DFT results

PBEsol+DMFT predicts that GaCoF6 in R-3, no. 148 (+1.5% uniaxial strain along [0001], other dimensions held) has a largest paramagnetic-state d-shell local moment at long times of 3.821 μ_B and a max. instantaneous d moment of 3.842 μ_B. r2SCAN gives Pb2CdSnTe4 in Imma, no. 74 (Imma order with 46% unlike pairs) an energy per atom referenced to the Cmmm atomic arrangement of -13.90 meV per atom.